DFT results

At the r²SCAN+rVV10 level, tantalum (110) (Im-3m) on a cobalt digermanide (201) (Cmce) substrate shows a work of separation per unit area of 4.14 J m⁻², a shortest distance across the interface of 2.48 Å and a CPD of 0.27 eV. At the r²SCAN+rVV10 with HSE06 band edges level, P-421m BaSe3(001) on Fm-3m CsH(100) shows a VBM of BaSe3 relative to CsH of -0.76 eV and a CBM of BaSe3 relative to CsH of -2.12 eV. According to r²SCAN+rVV10 with HSE06 band edges, P63/mmc K3P(10-10) on P63mc GaN(11-20) has a VBM of K3P relative to GaN of 1.88 eV and a CBM of K3P relative to GaN of -0.45 eV. According to r²SCAN+rVV10, Fd-3m C(100) on P21/c ZnAs2(100) has a work of separation per unit area of 1.04 J m⁻², a shortest distance across the interface of 1.99 Å and an interface dipole of 0.97 eV. At the r²SCAN+rVV10 level, Cd2GeAs4 (001) (Pnma) on a SrCeN2 (10-14) (R-3m) substrate shows a work of separation per unit area of 0.70 J m⁻², a shortest distance across the interface of 1.88 Å and an interface dipole of 2.48 eV. According to r²SCAN+rVV10, P4/mbm Nb3B2(100) on P63/mmc InGaO3(10-10) (remark: this method failed a lab check: work of separation) has a work of separation per unit area of 2.76 J m⁻². According to r²SCAN+rVV10, a bilayer with In2Se3-oct on top of Sb2Te2Se (remark: unreliable, as it has next to no gap) has a binding energy between the layers of 16.24 meV Å⁻², a separation between the two sheets of 3.444 Å and an interface dipole of 0.828 eV. At the r²SCAN+rVV10 level, barium stannate (110) (Pm-3m) on a germanium monosulfide (001) (Pnma) substrate shows a work of separation per unit area of 0.66 J m⁻², a shortest distance across the interface of 1.80 Å and an interface dipole of -0.11 eV.